DFT results

1. the reaction Si3H8* + Br* → SiH3SiH2SiH2* + HBr* on Sc/Si-terminated ScSi(010) (axes c < a < b): rev-vdW-DF2 (remark: this method missed its lab check; no saddle, and the path may rise further) energy barrier of the proposed pathway from the isolated adsorbed reactants 2.92 eV
2. reaction PtF6* + Zn* → PtF5* + ZnF* on the Pt(111) surface: rev-vdW-DF2 (remark: this method missed its lab check; a lower minimum lies just before the saddle; no saddle was found on the path; the top lies below the separated reactants or products) energy barrier of the proposed pathway from the isolated adsorbed reactants -0.28 eV